Calculated properties

formula	symmetry	theory	remark	calculated band gap [eV]	experiment
Ba2LaMoO6	P2_1/c, no. 14	r2SCAN+U	-	0.94	-
In4SnS8	R3m	r2SCAN	-	0.78	In4SnS8 (cubic, Fd-3m): optical gap 2.08 eV (powder, 298 K, diffuse reflectance Tauc plot)
AgNbS3	Cmcm	r2SCAN	-	0.00	-
YSiO	R-3m, no. 166	r2SCAN	-	0.79	-
CaSn2S3	P-3m1, no. 164	r2SCAN	-	0.68	-
melilite-type Sr2MgGe2O7	-	r2SCAN	-	4.38	-
NbFeRuAl	F-43m, no. 216	r2SCAN	-	0.19	-
Cs2PaF7	C2/c	r2SCAN	-	4.61	-
AgTaS3	Cmcm, no. 63	r2SCAN	-	0.00	-
NaDyNiWO6	P2_1, no. 4	r2SCAN+U	4f levels left out	3.48	-
MgNiO3	R-3, no. 148	r2SCAN+U	-	1.90	-
sodium iron carbonate phosphate	P2_1/m, no. 11	r2SCAN+U	-	3.48	-
LaNbO3(TeO3)	P-1	r2SCAN	-	3.87	-
BiV3O9	C222_1, no. 20	r2SCAN	-	2.87	-
SrCuF5	C2/c, no. 15	r2SCAN	-	1.31	-
Y3O3S	R-3	r2SCAN	-	0.94	-